Computed values

[HSE06@PBE] trigonal ordered Ga0.75Al0.25N (P3m1, No. 156), (0001) biaxial strain, ε = +1%: calculated VBM–CBM gap = 3.76 eV; vs lab value: Ga0.75Al0.25N (alloy): optical gap 4.2 eV (film, nanostructure, 10 K, approximate absorption edge, waveguide layer in GaN quantum dot heterostructure, photoluminescence excitation)
[r2SCAN] trigonal Ge3C (P3m1, No. 156), (0001) biaxial strain, ε = -1.6%: calculated VBM–CBM gap = 0.00 eV